Formula; Method; Remark; Result
B1 NaI (100)/layered antiperovskite Na4OI2 (001) interface; r²SCAN+rVV10; -; "work of separation (WoS) 0.386 J/m^2; smallest cross-interface atomic separation 3.16 Å; interface dipole potential step ΔV 0.00495 eV"
tetragonal NbP (101)/cubic InP (110) interface; r²SCAN+rVV10; this method failed a lab check: work of separation; work of separation (WoS) 1.70 J/m^2
tetragonal ZnF2 (101)/rhombohedral RbErS2 (10-14) interface, lattice match 2; r²SCAN+rVV10; -; "work of separation (WoS) 0.796 J/m^2; smallest cross-interface atomic separation 2.17 Å; interface dipole potential step ΔV 1.06 eV"
body-centered tetragonal In (001)/rutile RuO2 (101) interface, lattice match 3; r²SCAN+rVV10; -; "work of separation (WoS) 1.80 J/m^2; smallest cross-interface atomic separation 2.18 Å; ΔΦ (film relative to the substrate) -1.29 eV"
Ag(111) on HfSiO4(100) (zircon structure); r²SCAN+rVV10; this method failed a lab check: a work of adhesion's change between two substrates; "interfacial cleavage energy 0.670 J/m^2; metal–substrate work of adhesion Wa (not exceeding 2σ_metal) 0.670 J/m^2; Young contact angle θY 117 degrees"
P-4m2 Ga2AsP(001) [zincblende (100)] on P4/nmm SrTiN2(001); r²SCAN+rVV10; -; "work of separation (WoS) 1.38 J/m^2; smallest cross-interface atomic separation 1.94 Å; interface dipole potential step ΔV 2.73 eV"
orthorhombic Ca2SiO4 (010)/tetragonal ZrO2 (100) interface; r²SCAN+rVV10; -; "work of separation (WoS) 1.63 J/m^2; smallest cross-interface atomic separation 2.05 Å; interface dipole potential step ΔV -1.30 eV"
Cmcm NbB(010) on P63/mmc Ti(10-10); r²SCAN+rVV10; -; "work of separation (WoS) 4.67 J/m^2; smallest cross-interface atomic separation 2.47 Å; ΔΦ (film relative to the substrate) 0.253 eV"